r2SCAN+rVV10 run on As-doped wurtzite Al₀.₇₅Sc₀.₂₅N (2.08% anion substitution), zero stress, one Al₃₆Sc₁₂N₄₇As special quasirandom structure (SQS) (remark: this method missed its lab check) finished: optical permittivity perpendicular to c = 4.91, optical permittivity along c = 5.19
r2SCAN+rVV10 run on Sc-doped wurtzite GaN with Sc on 16.7% of cation sites, confined to alternate (0001) planes, no applied stress or strain, modeled with a Ga₄₀Sc₈N₄₈ cell (remark: this method missed its lab check) finished: optical permittivity perpendicular to c = 5.63, optical permittivity along c = 5.71